crystal; case; theory; remark; electron energy at the ionization cross section maximum [eV]
gaseous C6F14; name: perfluorohexane; binary-encounter-Bethe (BEB) theory on Hartree-Fock orbitals with an ωB97M-V threshold; "not checked against measurements; its ionization threshold is unsure"; 130
gaseous GaCl2; name: gallium dichloride; binary-encounter-Bethe (BEB) theory on Hartree-Fock orbitals with an ωB97M-V threshold; not checked against measurements; 70
gaseous HNEtMe; name: ethylmethylamine; binary-encounter-Bethe (BEB) theory on Hartree-Fock orbitals with an ωB97M-V threshold; not checked against measurements; 76
gaseous SiO2; name: silicon dioxide; binary-encounter-Bethe (BEB) theory on Hartree-Fock orbitals with an ωB97M-V threshold; not checked against measurements; 90